DFT results

Q: What does r²SCAN+U shifted to the HSE06 gap give for HgCdNiF6 (P-31c)?
A: The direct absorption onset at α = 1 μm⁻¹ is 4.36 eV, the calculated offset of the absorption onset above the band gap is 0.88 eV, the direct absorption onset at α = 10 μm⁻¹ is 5.46 eV, the optical absorption coefficient for vertical transitions at a wavelength of 589 nm is 0.00 per μm and the ideal PCE at 0.5 μm absorber thickness (direct transitions only) is 0.1 %.

Q: What does r²SCAN shifted to the HSE06 gap with spin–orbit coupling give for Sr3PbF8 (I4/mmm)?
A: The direct absorption onset at α = 1 μm⁻¹ is 6.37 eV, the calculated offset of the absorption onset above the band gap is 0.18 eV, the direct absorption onset at α = 10 μm⁻¹ is 6.37 eV, the optical absorption coefficient for vertical transitions at a wavelength of 589 nm is 0.00 per μm and the ideal PCE at 0.5 μm absorber thickness (direct transitions only) is 0.0 %.

Q: What does r²SCAN shifted to the HSE06 gap give for Ba2SrSc2O6 (I4/mmm)?
A: The direct absorption onset at α = 1 μm⁻¹ is 4.96 eV, the calculated offset of the absorption onset above the band gap is 0.93 eV, the direct absorption onset at α = 10 μm⁻¹ is 5.74 eV, the optical absorption coefficient for vertical transitions at a wavelength of 589 nm is 0.00 per μm and the ideal PCE at 0.5 μm absorber thickness (direct transitions only) is 0.0 %.

Q: What does r²SCAN+rVV10 shifted to the HSE06 gap give for C24H32N10O10Zn (P-1)?
A: The direct absorption onset at α = 1 μm⁻¹ is 3.54 eV, the calculated offset of the absorption onset above the band gap is 0.03 eV, the direct absorption onset at α = 10 μm⁻¹ is 4.26 eV, the optical absorption coefficient for vertical transitions at a wavelength of 589 nm is 0.00 per μm and the ideal PCE at 0.5 μm absorber thickness (direct transitions only) is 0.9 %.

Task: estimate the r²SCAN+U+rVV10 shifted to the HSE06 gap result for Cs3AgCo2Br8 (P-3m1).
Answer: direct absorption onset at α = 1 μm⁻¹ 3.92 eV, calculated offset of the absorption onset above the band gap 0.40 eV, direct absorption onset at α = 10 μm⁻¹ 4.25 eV, optical absorption coefficient for vertical transitions at a wavelength of 589 nm 0.00 per μm and ideal PCE at 0.5 μm absorber thickness (direct transitions only) 0.3 %

Q: What does r²SCAN shifted to the HSE06 gap give for zircon-type CaCrO4?
A: The direct absorption onset at α = 1 μm⁻¹ is 3.91 eV, the calculated offset of the absorption onset above the band gap is 0.21 eV, the direct absorption onset at α = 10 μm⁻¹ is 4.25 eV, the optical absorption coefficient for vertical transitions at a wavelength of 589 nm is 0.00 per μm and the ideal PCE at 0.5 μm absorber thickness (direct transitions only) is 0.1 %.

Q: What does r²SCAN shifted to the HSE06 gap with spin–orbit coupling give for RbSb(SO4)2 (R32)?
A: The direct absorption onset at α = 1 μm⁻¹ is 4.96 eV, the calculated offset of the absorption onset above the band gap is 0.05 eV, the direct absorption onset at α = 10 μm⁻¹ is 4.96 eV, the optical absorption coefficient for vertical transitions at a wavelength of 589 nm is 0.00 per μm and the ideal PCE at 0.5 μm absorber thickness (direct transitions only) is 0.0 %.

Q: What does r²SCAN shifted to the HSE06 gap give for CaCeGeO5 (C2/c)?
A: The direct absorption onset at α = 1 μm⁻¹ is 4.51 eV, the calculated offset of the absorption onset above the band gap is 0.25 eV, the direct absorption onset at α = 10 μm⁻¹ is 4.73 eV, the optical absorption coefficient for vertical transitions at a wavelength of 589 nm is 0.00 per μm and the ideal PCE at 0.5 μm absorber thickness (direct transitions only) is 0.0 %.